DFT results

[r2SCAN+rVV10] SnIBr (tin(II) bromide iodide) (Pnma, #62): ν (strongest Raman line) = 117 cm^-1, differential Raman cross-section per unit volume of the most intense peak above 50 cm⁻¹ = 2188.2 10⁻⁹ per cm and steradian, differential Raman cross-section per unit volume summed over all non-LO lines above 50 cm⁻¹ = 8950.9 10⁻⁹ per cm and steradian, area of the strongest Raman peak normalized to the total area above 50 cm⁻¹ (LO phonons omitted) = 24 %, maximum zone-center phonon frequency without the nonanalytic correction = 165 cm^-1
[r2SCAN+D4] SbOBr (Pnma): ν (strongest Raman line) = 177 cm^-1, differential Raman cross-section per unit volume of the most intense peak above 50 cm⁻¹ = 14344.5 10⁻⁹ per cm and steradian, differential Raman cross-section per unit volume summed over all non-LO lines above 50 cm⁻¹ = 19640.3 10⁻⁹ per cm and steradian, area of the strongest Raman peak normalized to the total area above 50 cm⁻¹ (LO phonons omitted) = 73 %, maximum zone-center phonon frequency without the nonanalytic correction = 638 cm^-1
[r2SCAN+rVV10] PdCs₂TeSe (Imm2, #44) (remark: with a line 92% as strong at 165 cm⁻¹): ν (strongest Raman line) = 142 cm^-1
[r2SCAN+rVV10] Cs3SbSe3 (P213): ν (strongest Raman line) = 217 cm^-1, differential Raman cross-section per unit volume of the most intense peak above 50 cm⁻¹ = 460.9 10⁻⁹ per cm and steradian, differential Raman cross-section per unit volume summed over all non-LO lines above 50 cm⁻¹ = 1446.0 10⁻⁹ per cm and steradian, area of the most intense Raman band as a percentage of the total spectral area = 32 %, maximum zone-center phonon frequency without the nonanalytic correction = 220 cm^-1
[r2SCAN+rVV10] LiAgO2 (Pnma): ν (strongest Raman line) = 515 cm^-1, differential Raman cross-section per unit volume of the most intense peak above 50 cm⁻¹ = 3885.4 10⁻⁹ per cm and steradian, differential Raman cross-section per unit volume summed over all non-LO lines above 50 cm⁻¹ = 6979.5 10⁻⁹ per cm and steradian, area of the strongest Raman peak normalized to the total area above 50 cm⁻¹ (LO phonons omitted) = 56 %, maximum zone-center phonon frequency without the nonanalytic correction = 688 cm^-1
[r2SCAN+rVV10] SnI₂ (tin(II) iodide) (Pnma, #62): ν (strongest Raman line) = 117 cm^-1, differential Raman cross-section per unit volume of the most intense peak above 50 cm⁻¹ = 3794.7 10⁻⁹ per cm and steradian, differential Raman cross-section per unit volume summed over all non-LO lines above 50 cm⁻¹ = 10035.2 10⁻⁹ per cm and steradian, area of the strongest Raman peak normalized to the total area above 50 cm⁻¹ (LO phonons omitted) = 38 %
[DFT (r2SCAN)] copper zinc indium oxide (CuZn₂InO₄) (P3̄m1, #164): ν (strongest Raman line) = 57 cm^-1, differential Raman cross-section per unit volume of the most intense peak above 50 cm⁻¹ = 206.2 10⁻⁹ per cm and steradian, differential Raman cross-section per unit volume summed over all non-LO lines above 50 cm⁻¹ = 364.6 10⁻⁹ per cm and steradian, area of the strongest Raman peak normalized to the total area above 50 cm⁻¹ (LO phonons omitted) = 57 %, maximum zone-center phonon frequency without the nonanalytic correction = 659 cm^-1
[DFT (r2SCAN)] sodium lutetium mercury oxide (NaLuHg₂O₄) (Pmma, #51): ν (strongest Raman line) = 688 cm^-1, differential Raman cross-section per unit volume of the most intense peak above 50 cm⁻¹ = 1811.0 10⁻⁹ per cm and steradian, differential Raman cross-section per unit volume summed over all non-LO lines above 50 cm⁻¹ = 2498.9 10⁻⁹ per cm and steradian, area of the strongest Raman peak normalized to the total area above 50 cm⁻¹ (LO phonons omitted) = 72 %, maximum zone-center phonon frequency without the nonanalytic correction = 753 cm^-1
[r2SCAN+rVV10] RuSe₂ (ruthenium diselenide) (Pnnm, #58): ν (strongest Raman line) = 200 cm^-1, differential Raman cross-section per unit volume of the most intense peak above 50 cm⁻¹ = 18988.4 10⁻⁹ per cm and steradian, differential Raman cross-section per unit volume summed over all non-LO lines above 50 cm⁻¹ = 25920.2 10⁻⁹ per cm and steradian, area of the strongest Raman peak normalized to the total area above 50 cm⁻¹ (LO phonons omitted) = 73 %, maximum zone-center phonon frequency without the nonanalytic correction = 286 cm^-1
[DFT (r2SCAN)] LiCs₂AsO₄ (Cmc2₁, #36): ν (strongest Raman line) = 818 cm^-1, differential Raman cross-section per unit volume of the most intense peak above 50 cm⁻¹ = 29.6 10⁻⁹ per cm and steradian, differential Raman cross-section per unit volume summed over all non-LO lines above 50 cm⁻¹ = 184.5 10⁻⁹ per cm and steradian, area of the strongest Raman peak normalized to the total area above 50 cm⁻¹ (LO phonons omitted) = 16 %, maximum zone-center phonon frequency without the nonanalytic correction = 845 cm^-1
[DFT (r2SCAN)] radium nickel palladium hydride (Ra₂NiPdH₆) (I4/mmm, #139): ν (strongest Raman line) = 1564 cm^-1, differential Raman cross-section per unit volume of the most intense peak above 50 cm⁻¹ = 377676 10⁻⁹ per cm and steradian, differential Raman cross-section per unit volume summed over all non-LO lines above 50 cm⁻¹ = 855221 10⁻⁹ per cm and steradian, area of the strongest Raman peak normalized to the total area above 50 cm⁻¹ (LO phonons omitted) = 44 %, maximum zone-center phonon frequency without the nonanalytic correction = 1613 cm^-1